Crystal; Case; Method; Remark; E_abs for hole photoemission to the valence band from q = 0 (vertical) [eV]
monoclinic HfO2; Sr_Hf–H_i center, net spin 1 μB at charge 0 and 0 μB at charge -1; DD-r2SCAN; "one charge is never the lowest (negative U); the host also self-traps holes; such values missed their lab check"; 3.08